Ga on Hf's site near the interface of amorphous HfO2 on amorphous In3GaZn2O8 (1.4 Å into the amorphous HfO2 from interface 1, at a site bonded to 6 O) was studied in hybrid DFT (HSE06) (remark: one site in one model; this method missed its lab check), where its isotropic O-17 hyperfine coupling constant of the atom with the largest spin density, charge state 0 equals -49.8 MHz.
Within hybrid DFT (HSE06), interstitial O near the interface of amorphous Al2O3 on amorphous InGaZn4O7 (4.3 Å into the amorphous InGaZn4O7 from interface 1, bonded to 1 Ga + 1 In + 2 Zn at charge 0, bonded to 2 Al + 1 In + 1 Zn at charge -2) (remark: one site in one model; its depth differs with its charge; this method missed its lab check) is found to have an isotropic O-17 hyperfine coupling constant of the atom with the largest spin density, charge state -1 of -60.7 MHz.